Calculated properties

Na2Be2AsSb (space group P-6m2)
functional: PBE+D3(BJ)
hole conductivity effective mass (directional harmonic mean): 0.310 m0

trigonal Cd$_{2}$HgZnS$_{4}$ (space group P3m1)
functional: r²SCAN
hole conductivity effective mass (directional harmonic mean): 0.349 m0

orthorhombic W$_{2}$MoO$_{9}$ (space group Cmmm), -0.75% uniaxial strain parallel to [010]
functional: GGA-PBE
remark: doubtful: the gap is so narrow that the bands may be inverted
hole conductivity effective mass (directional harmonic mean): 1.923 m0

Ag4NBr (space group P-43m)
functional: GGA-PBEsol
remark: doubtful
hole conductivity effective mass (directional harmonic mean): 0.960 m0

monoclinic FeAsS (iron arsenide sulfide) (space group P2$_{1}$/c)
functional: r²SCAN
remark: doubtful
hole conductivity effective mass (directional harmonic mean): 1.566 m0

Li2TiMoO6 (space group Pmm2)
functional: GGA-PBE
remark: doubtful
hole conductivity effective mass (directional harmonic mean): 1.863 m0

monoclinic ordered W$_{0.25}$Mo$_{0.75}$O$_{3}$ (space group Pm)
functional: r²SCAN
hole conductivity effective mass (directional harmonic mean): 1.749 m0

orthorhombic SnPbO$_{2}$ (space group Cmc2$_{1}$), (001)-plane biaxial strain: +3%
functional: rev-vdW-DF2
remark: doubtful
hole conductivity effective mass (directional harmonic mean): 1.856 m0